{"formula": "rhombohedral perovskite LaAlO3", "case": "magnesium atom occupying an aluminum lattice site next to a silicon atom occupying an aluminum lattice site, ground-state configuration in each charge state", "xc": "DD-r²SCAN", "remark": "not checked against measurements", "(+/2+) CTL above the VBM [eV]": 0.51}
{"formula": "MeOH adsorbed on bare β-Si3N4(10-10)", "case": "associative (non-dissociative) adsorption at 0.76 nm⁻²", "xc": "r²SCAN+rVV10", "q_ads (Bader, net) [e]": 0.02, "adsorption-induced vacuum level shift [eV]": -1.35}
{"formula": "Ge4SeS3", "sg": "P-1", "case": "interstitial Ag, an ordered alloy", "xc": "r²SCAN+rVV10 with HSE06 band edges", "remark": "a lower state may be missing; such peaks were too low in GaN", "PL peak position for radiative hole capture by the -1 charge state [eV]": 0.68}
{"formula": "AlN(0001), with three F for every four top Al atoms", "case": "surface Al atom (bonded to F and 3 N; 1.7 Å below the adsorbate-free surface's top heavy atom) beside intact adsorbed NH3, coverage 1.00 per nm²", "xc": "r²SCAN ΔSCF on r²SCAN+rVV10 geometries", "remark": "its lab check passed, but had no case like this; the slab has an unscreened polarization field; the slab's own field lowers the top's lines by roughly 0.55 eV against the substrate's; its calibration, in a metal, may not carry over; a bond of the surface opens", "Al 2p3/2 binding energy (referenced to the vacuum level of the adsorbate-free surface, calibrated to one measured line) [eV]": 79.83}
{"formula": "the reaction Si2H6* → 2 SiH3* on Ni/Si-terminated NiSi(111) precovered with 1.9 Me-amd per nm²", "case": "1.54 nm² cell, Me-amd: N,N'-dimethylacetamidinate", "xc": "harmonic transition-state theory on optB88-vdW//rev-vdW-DF2", "remark": "the same calculation in rev-vdW-DF2 missed its lab check on clean surfaces' barriers; the layer rearranges into a higher form than its reference, and a lower one may exist; the search may have missed a lower arrangement of the layer; the barrier may be far too high, as the top wasn't joined to the reactant; getting through the layer probably has a higher barrier; no saddle, as the path falls straight to the products", "log10(k_rev/s⁻¹) at 300 °C, per site at unit coverages": -2.9}
{"formula": "4H-SiC (P63mc) with Ti on 1.56% of the Si sites (7.6×10²⁰ cm⁻³)", "case": "periodic array of neutral dopants, site beside 4 C (quasi-cubic), at the undoped r2SCAN lattice, site symmetry 3m, no spin-orbit coupling", "xc": "r2SCAN", "remark": "not checked against measurements; another form is close in energy, and other methods may prefer it", "doping-induced valence band edge shift (aligned at the host cores) [eV]": -0.045, "Bloch character retained by the valence band edge [%]": 97, "Ti contribution to the valence band maximum [%]": 0.9, "CBM energy of the doped crystal relative to the pristine CBM, after alignment at the host cores [eV]": -0.049, "spectral weight retained by the conduction band edge [%]": 82, "titanium character of the conduction band edge [%]": 13}
{"formula": "a-HfO2/a-InGaZnO4 stack", "case": "Hf atom (bonded to 8 O at 2.09 to 2.75 Å; 1.8 Å from the defect's centre; 1.2 Å into the amorphous HfO2 from the interface) at an O vacancy (charge +2; 1.9 Å into the amorphous HfO2 from the interface) in a stack", "xc": "PBEsol ΔSCF on HSE06 geometries", "remark": "atoms' shifts narrowly missed their lab check; one small model of the interface; includes a wider rearrangement of the stack; atoms move off their sites; the defect has rebonded away from its first site; the frozen core made Hf's shifts 21% too large in test molecules", "Hf 4f binding energy shift relative to the average inside the defect-free amorphous HfO2 [eV]": 0.36, "Hf 4f binding energy shift due to initial-state effects, relative to the line averaged over the interior of the amorphous HfO2 before the defect is introduced [eV]": 0.43, "final-state term in ΔEB(Hf 4f), taking the interior mean of the defect-free amorphous HfO2 as zero [eV]": -0.07}
{"formula": "elementary step Co(CH2CHCH2)(CO)3* + H* → Co(CO)3* + CH3CHCH2* on Co(0001)", "xc": "rev-vdW-DF2", "remark": "this method missed its lab check; a ligand is bound by another atom than usual", "activation energy relative to the separately adsorbed reactants [eV]": 1.13}